Formula  Space group  Method  Remark  m_e* [m_0]
Ag2CdSiS4  I-42m  r2SCAN+SOC  -  0.21
LiNa2PSe4  I-4, tetragonal  DFT-PBEsol  -  0.86
Ga2Te5  C2/m, monoclinic  rVV10  -  0.41
SnHgNa2SSe3  Cm, monoclinic  DFT-PBEsol  -  0.15
Zn5CdSe2Te4  P3m1, trigonal  DFT-PBEsol  -  0.09
NaK2SbO4  I-4, tetragonal  MGGAC  -  0.52
PtCa2O4  Cmmm, orthorhombic  DFT-HSE06  -  1.14
InSr2NaBr6  R3, rhombohedral  r2SCAN+D3(BJ)-ATM  -  0.93
Sr2As2O2S3  C2/m  DFT-PBEsol  doubtful  0.38
Ag2CuC3N3Se2S  Cm, monoclinic  DFT-PBEsol  -  0.50
Bi2MgF12  P-1, triclinic  HSE06+D3(BJ)  -  0.95
LiYPdGe  F-43m  MVS  -  0.39
BeNa2GeSe2S2  C2, monoclinic  DFT-r2SCAN  -  1.89
K4H2O2BrCl  Pm, monoclinic  r2SCAN+D3(BJ)-ATM  -  0.45
CaBaLi2Sb2  P-3m1, trigonal  DFT-PBEsol  doubtful: the gap is so narrow that the bands may be inverted  0.37
Ca2SiGeO6  Fm-3m, cubic  WC  -  0.31
PbMg2S3  P-3m1, trigonal  r2SCAN+SOC  -  0.44
Sr4BaTe5  I4/mmm  DFT-r2SCAN  -  0.38
InSi3C3N  Pm, monoclinic  DFT (LDA)  -  0.44
TlGaSrS4  P4/nbm, tetragonal  DFT-PBEsol  -  0.30
Ge4S3Te  C2/m, monoclinic  DFT-r2SCAN  doubtful: the gap is so narrow that the bands may be inverted  0.09
SrNa2SbF  P4/mmm, tetragonal  DFT-r2SCAN  -  0.23
ZrKCs2OH5  I4mm, tetragonal  r2SCAN+rVV10  -  0.82
InLuK2O4  P2/m, monoclinic  DFT-PBEsol  -  0.32